Formula & Space group & Theory & Result \\
\hline
jarosite-type RbFe3(SeO4)2(OH)6 & - & r²SCAN+U & root-mean-square displacement of rubidium along the c axis at 298 K 0.093 Å; rms displacement of Rb perpendicular to c at 298 K 0.109 Å; root-mean-square displacement of iron along the c axis at 298 K 0.094 Å; rms displacement of Fe perpendicular to c at 298 K 0.077 Å; root-mean-square displacement of hydrogen along the c axis at 298 K 0.185 Å; rms displacement of H perpendicular to c at 298 K 0.145 Å \\
Na6Pb3P4S16 & R3m & r2SCAN meta-GGA & root-mean-square displacement of sodium along the c axis at 298 K 0.175 Å; rms displacement of Na perpendicular to c at 298 K 0.215 Å; root-mean-square displacement of lead along the c axis at 298 K 0.133 Å; rms displacement of Pb perpendicular to c at 298 K 0.149 Å; root-mean-square displacement of phosphorus along the c axis at 298 K 0.114 Å; rms displacement of P perpendicular to c at 298 K 0.113 Å \\
sodium lutetium chloride NaLuCl4 & Pbcn & r²SCAN+rVV10 & RMS atomic displacement (Na, a axis, 298 K) 0.173 Å; square root of the b-axis mean-square displacement of Na at 298 K 0.152 Å; root-mean-square displacement of sodium along the c axis at 298 K 0.168 Å; RMS atomic displacement (Lu, a axis, 298 K) 0.142 Å; square root of the b-axis mean-square displacement of Lu at 298 K 0.128 Å; root-mean-square displacement of lutetium along the c axis at 298 K 0.117 Å \\
Mg3V2O8 & Cmce & r2SCAN meta-GGA & RMS atomic displacement (O, a axis, 298 K) 0.078 Å; square root of the b-axis mean-square displacement of O at 298 K 0.079 Å; root-mean-square displacement of oxygen along the c axis at 298 K 0.078 Å \\
strontium iron oxide SrFe2O4 & P21/m & r²SCAN+U & RMS atomic displacement (O, a axis, 298 K) 0.072 Å; square root of the b-axis mean-square displacement of O at 298 K 0.078 Å; root-mean-square displacement of oxygen along the c axis at 298 K 0.074 Å \\
Cl2 Gd2 Ge1 & P-3m1 & r²SCAN+rVV10 & root-mean-square displacement of gadolinium along the c axis at 298 K 0.098 Å; rms displacement of Gd perpendicular to c at 298 K 0.085 Å; root-mean-square displacement of germanium along the c axis at 298 K 0.090 Å; rms displacement of Ge perpendicular to c at 298 K 0.085 Å; root-mean-square displacement of chlorine along the c axis at 298 K 0.105 Å; rms displacement of Cl perpendicular to c at 298 K 0.114 Å \\
La2 O1 Se2 & Pnma & r²SCAN+rVV10 & RMS atomic displacement (La, a axis, 298 K) 0.098 Å; square root of the b-axis mean-square displacement of La at 298 K 0.084 Å; root-mean-square displacement of lanthanum along the c axis at 298 K 0.087 Å; RMS atomic displacement (O, a axis, 298 K) 0.092 Å; square root of the b-axis mean-square displacement of O at 298 K 0.090 Å; root-mean-square displacement of oxygen along the c axis at 298 K 0.092 Å \\
gold indium oxide AuIn3O6 & P-1 & r2SCAN meta-GGA & RMS atomic displacement (O, a axis, 298 K) 0.080 Å; square root of the b-axis mean-square displacement of O at 298 K 0.074 Å; root-mean-square displacement of oxygen along the c axis at 298 K 0.080 Å \\